Q: What does r2SCAN meta-GGA give for Ba2BN2Br in #166?
A: The calculated band gap is 2.6 eV.

Task: estimate the r2SCAN meta-GGA result for paraelectric hexagonal YMnO3 (remark: the magnetic order is undecided).
Answer: magnetic moment 0.0 μB/atom
Experiment gives YMnO3 (hexagonal, P63cm) a saturation moment per atom of 0.04 μB (in a saturating field, average per Mn over oxygen-deficient strained film on Al2O3 with coexisting ferromagnetic and antiferromagnetic regions, SQUID magnetometry).

Task: estimate the r2SCAN meta-GGA result for the (210) surface of CaGeN in #129.
Answer: surface energy 0.7 J/m2

Q: What does PBEsol+DMFT at 600 K with a fixed double counting give for Mn3Ga2Al in #65?
A: The magnetic ions' share of the states at the poorer edge of the gap by DMFT, taken as 0 if there is no gap or a wide band sets it is 0.00 % and the mean lasting moment of the Mn atoms by DMFT is 2.81 μB.

Task: estimate the r2SCAN+U result for BiFeO4 in #109.
Answer: largest atomic moment 3.99 μB, magnetisation 0.00 T and lead of parallel spins over the best other order -104 meV per magnetic atom

Q: What does r2SCAN+U give for Li4Ni3Ti3Nb2O16 in Cm?
A: The largest atomic moment is 1.67 μB, the magnetisation is 0.00 T and the lead of parallel spins over the best other order is -2 meV per magnetic atom.

Q: What does diffusion Monte Carlo on cohesion (with LDA's fixed nodes) give for Ca3Zr2O7 in #63?
A: The cohesive energy by diffusion Monte Carlo is 6.60 eV per atom.

Task: estimate the r2SCAN meta-GGA result for Nb3Fe5Co3Al in #156.
Answer: calculated band gap 0.0 eV